Computed values

spinel Fe₂CdO₄; r2SCAN+U+rVV10; modulus of rigidity 50 GPa; tensile modulus 136 GPa
ZnCa₂Si₃ (Fmmm, no. 69); DFT-r2SCAN; modulus of rigidity 49 GPa; tensile modulus 119 GPa
C11b PdTi₂; DFT-r2SCAN; modulus of rigidity 66 GPa; tensile modulus 172 GPa
Pt₃Pd₂Sr (P6/mmm, no. 191); DFT-PBEsol; modulus of rigidity 76 GPa; tensile modulus 199 GPa
Pd₂Ca₃ (R3̄, no. 148); DFT-PBEsol; modulus of rigidity 20 GPa; tensile modulus 52 GPa
PdLa₅Se₄ (I4/mmm, no. 139); r2SCAN+rVV10; modulus of rigidity 33 GPa; tensile modulus 85 GPa
ZnNi₆La₁₂ (Im3̄, no. 204); DFT-r2SCAN; modulus of rigidity 13 GPa; tensile modulus 36 GPa
AlCo₂Si₂ (P3̄m1, no. 164); DFT-r2SCAN; modulus of rigidity 113 GPa; tensile modulus 285 GPa
Zr₂ScN₂ (Immm, no. 71); DFT-r2SCAN; modulus of rigidity 98 GPa; tensile modulus 245 GPa
Ir₃Ho₅ (P6₃/mcm, no. 193); DFT-r2SCAN; modulus of rigidity 28 GPa; tensile modulus 77 GPa
Al₈Cu₄Nd (I4/mmm, no. 139); DFT-r2SCAN; modulus of rigidity 73 GPa; tensile modulus 181 GPa
SnRh₆Mo (P4/mmm, no. 123); DFT-r2SCAN; modulus of rigidity 130 GPa; tensile modulus 333 GPa
ThNF (R-3m); DFT-r2SCAN; modulus of rigidity 67 GPa; tensile modulus 174 GPa
Zr₃Tm₄O₁₂ (P1̄, no. 2); r2SCAN+rVV10; modulus of rigidity 84 GPa; tensile modulus 219 GPa
CaGeF₆ (Fm3̄m, no. 225); r2SCAN+rVV10; modulus of rigidity 27 GPa; tensile modulus 73 GPa
Ti₄UN₄ (I4/m, no. 87); DFT-r2SCAN; modulus of rigidity 133 GPa; tensile modulus 331 GPa